Simulation summary

Ca3Hf2O7 [Cmcm] | r²SCAN | volume per atom: 13.4 Å³/atom
TiNiAs [Pnma] | r2SCAN+DMFT at 600 K with a fixed double counting, paramagnetic | E_g (DMFT, paramagnetic): 0.0 eV | DMFT mass enhancement: 1.30 | Sommerfeld parameter γ per f.u. in dynamical mean-field theory (DMFT): 5.2 mJ/(mol K²) | max. local √⟨m_z²⟩ (DMFT): 1.60 μB | maximum persistent local magnetic moment along one axis in the paramagnetic state (DMFT): 0.20 μB
Ti8C4O3 [C2/m] | r2SCAN+DMFT at 600 K with a fixed double counting, paramagnetic | E_g (DMFT, paramagnetic): 0.0 eV | DMFT mass enhancement: 1.15 | instantaneous on-site magnetic moment m_inst (DMFT): 1.515 μB | DMFT persistent local moment: 0.10 μB
TlSe-type InGaTe2 [I4/mcm] | G₀W₀@HSE06 with spin-orbit coupling | E_inv (G0W0, negative for inverted bands): 1.56 eV | G₀W₀ margin of the topological class: 1.56 eV
Ge(TeO3)2 [P21/c] | r²SCAN | formation enthalpy: -1.32 eV per atom
Ti4Cr2Ge5 [Ibam] | GGA-PBEsol | volume per atom: 14.4 Å³/atom
GaAl2As3 [Cc] | HSE | calculated electronic band gap: 2.08 eV
NaHgSb [P63mc] | r²SCAN | net magnetization: 0.00 μB per atom